First-principles data

Si3Ge (P-4m2) doped with magnesium to 7.5×10²⁰ cm⁻³ (6.25% of the germanium sites), non-SOC calculation, ordered alloy host at its undoped r2SCAN lattice constants, periodic neutral impurity array by TASK on r²SCAN geometries (remark: not checked against measurements; its carriers are neither clearly free nor bound) → energy of the conduction-band valley on the Γ→Z line at 0.33 of its length relative to the CB minimum, undoped host 0.254 eV, change in the conduction valley energy at 0.33 of the Γ→Z path relative to the band edge due to doping -0.052 eV
Si3Ge (P-4m2) doped with magnesium to 7.5×10²⁰ cm⁻³ (2.08% of the silicon sites), ordered alloy, periodic neutral dopants, site beside 2 Si and 2 Ge, undoped r2SCAN lattice, site symmetry mm2, no SOC by TASK on r²SCAN geometries (remark: not checked against measurements; its carriers are neither clearly free nor bound) → energy of the conduction-band valley on the Γ→Z line at 0.33 of its length relative to the CB minimum, undoped host 0.254 eV, change in the conduction valley energy at 0.33 of the Γ→Z path relative to the band edge due to doping 0.016 eV